DFT results

rev-vdW-DF2 run on NH3(ads) on PF3-precovered Mo(110) with a PF3 areal density of 3.6 × 10^14 cm⁻², slab cell with a surface area of 1.12 nm² (remark: this method missed its lab check on clean surfaces) finished: adsorption energy (negative if bound) = -1.46 eV, change in adsorption energy from the clean surface (positive if weaker) = -0.35 eV
r2SCAN+rVV10//rev-vdW-DF2 run on Ru(tmm)(CO)3 adsorbed on Ru(10-15) precovered with 8.9 CO per nm², 1.69 nm² cell, tmm: trimethylenemethane (remark: the same calculation in rev-vdW-DF2 missed its lab check on clean surfaces; an adsorbed state may be short-lived) finished: adsorption energy (negative if bound) = -3.65 eV
ωB97M-V//r2SCAN+rVV10 run on iPrOH adsorbed on amorphous HfO2 with 6.7 F per nm², coverage 0.84 per nm², intact (remark: not checked against measurements; one small patch, and a learned potential made the glass; the surface is metastable, as it has a lower form; a bond of the surface opens) finished: adsorption energy (negative if bound) = -1.61 eV
optB88-vdW//rev-vdW-DF2 run on SiHCl3* on Si-terminated tetragonal MoSi2(112) with I* preadsorbed at 5.6 nm⁻², slab cell with a surface area of 1.24 nm² (remark: the same calculation in rev-vdW-DF2 missed its lab check on clean surfaces; the surface itself rearranges; the search may have missed a lower arrangement of the layer) finished: adsorption energy (negative if bound) = -0.45 eV, change in adsorption energy from the clean surface (positive if weaker) = 0.05 eV